First-principles data

Crystal; System; Theory; Remark; Result
gaseous Mo(NtBu); name: (tert-butylimido)molybdenum; ωB97M-V//ωB97X-D3(BJ); a ground state's spin is unsure; lowest-energy spin multiplicity 3
gaseous Rh(OAc)2⁻; anion of: bis(acetato)rhodium; ωB97M-V//ωB97X-D3(BJ); -; lowest-energy spin multiplicity 1
gaseous Re(OH)⁺; cation of: hydroxorhenium; ωB97M-V//ωB97X-D3(BJ); -; lowest-energy spin multiplicity 6
gaseous NiH2⁻; anion of: nickel dihydride; ωB97M-V//ωB97X-D3(BJ); -; lowest-energy spin multiplicity 2
gaseous PI2⁻; anion of: phosphorus diiodide; ωB97M-V//ωB97X-D3(BJ); -; lowest-energy spin multiplicity 1
gaseous IrCl2; -; ωB97M-V//PBE0-D3(BJ); spin-orbit coupling is treated only roughly; spin multiplicity 2S+1 of the electronic ground state 4
gaseous SiPhF2⁻; anion of: difluoro(phenyl)silicon; ωB97M-V//ωB97X-D3(BJ); -; lowest-energy spin multiplicity 1
gaseous Mo(PhEt)(CO)2; name: dicarbonyl(ethylbenzene)molybdenum; ωB97M-V//ωB97X-D3(BJ); -; lowest-energy spin multiplicity 1
gaseous NH2⁻; anion of: amino radical; ωB97M-V//ωB97X-D3(BJ); -; lowest-energy spin multiplicity 1
gaseous Fe(C6H6)(C4H6); C4H6: butadiene; ωB97M-V//PBE0-D3(BJ); -; spin multiplicity 2S+1 of the electronic ground state 1
gaseous TaMeCl3⁻; anion of: trichloro(methyl)tantalum; ωB97M-V//ωB97X-D3(BJ); a ground state's spin is unsure; lowest-energy spin multiplicity 3
gaseous [Ag(iPr-fmd)]2; iPr-fmd: N,N'-diisopropylformamidinato; ωB97M-V//PBE0-D3(BJ); -; spin multiplicity 2S+1 of the electronic ground state 1
gaseous Ni(CH3N(CH2)CH2CH2N(CH3)CH3)Cl2; -; ωB97M-V//ωB97X-D3(BJ); spin-contaminated; 2S+1 (ground state) 2
gaseous GeClBr2⁺; cation of: dibromochlorogermyl radical; ωB97M-V//ωB97X-D3(BJ); -; lowest-energy spin multiplicity 1
gaseous PtO2⁻; anion of: platinum dioxide; ωB97M-V//ωB97X-D3(BJ); -; lowest-energy spin multiplicity 2
gaseous Ti(OEt)⁻; anion of: ethoxotitanium; ωB97M-V//ωB97X-D3(BJ); -; lowest-energy spin multiplicity 3